RPBE//r2SCAN+rVV10 run on otherwise clean Si(001)-2×1, with its top layer of Ge, reaction SiH2Cl* → SiHCl* + H* (decomposition of an adsorbed fragment; the group's H moves to a surface Ge atom that is three or more bonds from its site, and its Si atom bonds to a surface Ge atom that is three or more bonds from its site) at the two atoms of one dimer (Ge-SiH2Cl and Ge-Cl), 2.36 nm² cell (remark: not checked against measurements; a state with two lone dangling bonds may have a lower, spin-polarized form; other bonds change too) finished: ΔE_rxn = 1.55 eV
harmonic transition-state theory on rev-vdW-DF2 run on the reaction Hdmpd* → dmpd* + H* on Ru(10-11), Hdmpd: 2,4-dimethyl-1,3-pentadiene, dmpd: 2,4-dimethylpentadienyl (remark: this method missed its lab check on barriers) finished: log10 of the forward rate coefficient in s⁻¹ at 200 °C = 9.8, log10 of the forward rate coefficient in s⁻¹ at 300 °C = 10.3, log10 of the forward rate coefficient in s⁻¹ at 400 °C = 10.7, log10 of the reverse rate constant in s⁻¹ at 300 °C, per site at unit coverages = 3.8, log₁₀ of the surface reaction probability per collision from the gas phase at 300 °C = 0.0
RPBE-D3//r2SCAN+rVV10 run on NH3 adsorbed on hydroxylated MgO(111), with 13.1 bridging OH per nm², non-dissociative adsorption, θ = 1.09 nm⁻² (remark: not checked against measurements) finished: energy of adsorption, negative when adsorption is favorable = -0.31 eV
r2SCAN on r2SCAN+rVV10 geometries run on adsorbate-free Mo (110) facet, C atom (bonded to 3 H and C; C-C 1.51 Å) of intact adsorbed acetone, coverage = 0.89/nm2 finished: ground-state QTAIM charge of C = 0.02 e, Bader charge on core-ionised C, counting the hole's positive charge = -1.12 e, number of electrons gained by the adsorbate on core-hole formation from Bader analysis, which overestimates the charge transfer = 0.49
harmonic transition-state theory on rev-vdW-DF2 run on elementary step Si₂Cl₆* + * → SiCl₂SiCl₃* + Cl* on Mo₃Si(110) with Si termination (remark: this method missed its lab check on barriers; DFT didn't follow the whole path) finished: log10 of the forward rate coefficient in s⁻¹ at 200 °C = 11.9, log10 of the forward rate coefficient in s⁻¹ at 300 °C = 12.0, log10 of the forward rate coefficient in s⁻¹ at 400 °C = 12.0, log10 of the reverse rate constant in s⁻¹ at 300 °C, per site at unit coverages = -0.1, log₁₀ of the surface reaction probability per collision from the gas phase at 300 °C = -0.3
ωB97M-V//ωB97X-D3(BJ) run on the gas-phase ion-pair formation e⁻ + TeO2Cl2 → TeO2Cl⁺ (rearranged) + Cl⁻ + e⁻ (remark: not checked against measurements) finished: thermodynamic energy threshold E_thr at 0 K = 8.03 eV
r²SCAN run on an interstitial O2 molecule in amorphous InGaZnO4 of low density (5.53 g/cm³), charge -1, as a superoxide ion, with O bonded to In at 2.32 Å, In at 2.36 Å, and O bonded to Zn at 2.22 Å (remark: a learned potential made the glass) finished: bond distance R_O–O = 1.324 Å, harmonic frequency of the defect's highest localized mode with the host clamped = 1180 cm^-1, average Bader charge of those O atoms = -0.39 e
PW6B95-D3(BJ)//ωB97X-D3(BJ) run on gas-phase ligand exchange Rh(acac)(cod) + Zn(C2H5)2 → Rh(C2H5)(cod) + Zn(C2H5)(acac), acac: acetylacetonate, cod: 1,5-cyclooctadiene (remark: not checked against measurements) finished: enthalpy of reaction at 298 K = 22.0 kJ mol⁻¹